Calculations on the (001) surface of SnGeO4 (P2/c, #13) (t_film = 10.1 Å) with PBE+D3(BJ) (remark: doubtful: it includes the strain energy of another functional's geometry) yield a surface energy per unit area of 1.67 J/m².
Calculations on the (100) surface of TaW (Cmmm, #65) (t_film = 8.0 Å) with DFT-PBE (remark: doubtful: it includes the strain energy of another functional's geometry) yield a surface energy per unit area of 3.42 J/m².
With DFT-PBEsol, we obtain for the (010) surface of marcasite-type FeP2 (Pnnm, #58) (t_film = 16.8 Å) (remark: doubtful) a surface energy per unit area of 2.07 J/m².
Calculations on the (111) surface of L12 Ni3Fe (Pm-3m) (6.1 Å film) with MEAM (force field) yield a surface energy per unit area of 1.92 J/m².
Calculations on the (110) surface of AlFe2Si (Fm-3m) (5.9 Å film) with DFT-PBEsol (remark: doubtful) yield a surface energy per unit area of 2.50 J/m².
Calculations on the (110) surface of hafnon (HfSiO4) (t_film = 9.3 Å) with DFT-PBEsol yield a surface energy per unit area of 1.38 J/m².
With DFT-PBE, we obtain for the (010) surface of monoclinic Fe3Se4 (C2/m, #12) (t_film = 6.8 Å) a surface energy per unit area of 0.47 J/m².
Calculations on the (010) surface of InAlB2Sb4 (Cm) (8.1 Å film) with DFT-PBEsol yield a surface energy per unit area of 0.39 J/m².